Task: estimate the transition-state theory on r2SCAN+rVV10 result for the reaction O-H* + Si(nPr)(OMe)3 → O-Si(OMe)3* + C3H8 (first ligand exchange) on amorphous SiO₂ with 4.1 OH/nm² (surface cell area 1.45 nm²) (remark: this method missed its lab check on barriers; one patch of a glass that a learned potential made).
Answer: log10 of the rate constant in s⁻¹ from the adsorbed state at 100 °C -14.4, log10 of the rate constant in s⁻¹ from the adsorbed state at 200 °C -8.6, log10 of the rate constant in s⁻¹ from the adsorbed state at 300 °C -4.9 and log10 of the rate constant in s⁻¹ from the adsorbed state at 400 °C -2.3

Q: What does r2SCAN with semicore states give for an O atom (bonded to 2 In and 2 Zn at 1.96 to 2.41 Å) in amorphous InGaZnO4 (cooled at 3 K/ps) (defect-free, quenched sample 2) (remark: such values missed their lab check; a learned potential made the glass)?
A: The ¹⁷O QCC (C_Q) is 2.54 MHz.